Task: estimate the DFT-HSE06 result for a neutral native nickel interstitial in barium niobium nickel arsenide (BaNbNiAs2) (#119) (supercell size: 25 atoms).
Answer: mean density of states in a window of roughly ±0.4 eV centred on E_F 0.257 states/eV per atom

Task: estimate the DFT-HSE06 result for the Ca-Pt-Au-Sn compound Ca2Pt4AuSn3 (#21).
Answer: mean density of states in a window of roughly ±0.4 eV centred on E_F 0.339 states/eV per atom

Q: What does PBEsol+SOC give for CrPdAs (Pnma)?
A: The mean density of states in a window of roughly ±0.4 eV centred on E_F is 0.362 states/eV per atom, the maximum site-projected spin moment is 3.023 μB and the max. abs. orbital moment on a single atom is 0.022 μB.

Q: What does r2SCAN-L give for a magnesium dopant on a titanium site in titanium palladium antimonide (Ti6PdSb) (#200) (16.7% Mg doping)?
A: The mean density of states in a window of roughly ±0.4 eV centred on E_F is 1.084 states/eV per atom.

Q: What does DFT-r2SCAN give for a rubidium dopant on a barium site in Ba-Ag-In compound BaAg3In4 (#123) (1 of 4 replaced)?
A: The mean density of states in a window of roughly ±0.4 eV centred on E_F is 0.410 states/eV per atom.

Q: What does DFT (LDA) give for a neutral missing tin atom in ordered Ba0.5Sr0.5ZnSn (#164) (supercell size: 24 atoms)?
A: The mean density of states in a window of roughly ±0.4 eV centred on E_F is 0.389 states/eV per atom.

Task: estimate the DFT-r2SCAN result for Ti5Ge3N (#193).
Answer: mean density of states in a window of roughly ±0.4 eV centred on E_F 0.546 states/eV per atom

Q: What does r2SCAN+rVV10 give for a cadmium dopant on a gallium site in Mn-Au-Ga compound MnAu2Ga (#225) (1 of 8 replaced)?
A: The mean density of states in a window of roughly ±0.4 eV centred on E_F is 0.343 states/eV per atom, the degree of spin polarisation around E_F is -22.80 %, the total spin moment m_s of the cell is 34.01 μB and the maximum site-projected spin moment is 4.261 μB.

Q: What does DFT-PBEsol give for a zinc dopant on an arsenic site in tetragonal Cu3AsS4 (1 of 5 replaced)?
A: The mean density of states in a window of roughly ±0.4 eV centred on E_F is 0.396 states/eV per atom.

Task: estimate the DFT-PBEsol result for a platinum dopant on a gold site (10-fold site) in Au-Cu-Sn compound Au2CuSn (#160) (1 of 16 replaced).
Answer: mean density of states in a window of roughly ±0.4 eV centred on E_F 0.355 states/eV per atom

Q: What does DFT-HSE06 give for a neutral tungsten-on-molybdenum antisite in Ta-W-Mo compound TaW5Mo2 (#139) (supercell size: 32 atoms)?
A: The mean density of states in a window of roughly ±0.4 eV centred on E_F is 0.326 states/eV per atom.

Task: estimate the DFT-PBEsol result for Heusler MnFe2Si.
Answer: mean density of states in a window of roughly ±0.4 eV centred on E_F 0.816 states/eV per atom, degree of spin polarisation around E_F 84.54 % and maximum site-projected spin moment 2.410 μB

Task: estimate the r2SCAN+D4 result for a neutral missing aluminum atom (next to 8 Ag and 4 Al) in Ag-Al compound Ag6Al5 (#8) (supercell size: 33 atoms).
Answer: mean density of states in a window of roughly ±0.4 eV centred on E_F 0.296 states/eV per atom

Task: estimate the DFT-PBEsol result for the Ba-Rh-Au compound Ba5Rh2Au (#69).
Answer: mean density of states in a window of roughly ±0.4 eV centred on E_F 0.656 states/eV per atom

Task: estimate the DFT-PBEsol result for an aluminum dopant on a silicon site (next to 1 C) in Ge3SiC (#8) (16.7% Al doping).
Answer: mean density of states in a window of roughly ±0.4 eV centred on E_F 0.092 states/eV per atom

Q: What does DFT-PBEsol give for a neutral missing titanium atom in Ti-Ta-Mo compound Ti2TaMo6 (#12) (supercell size: 27 atoms)?
A: The mean density of states in a window of roughly ±0.4 eV centred on E_F is 0.840 states/eV per atom.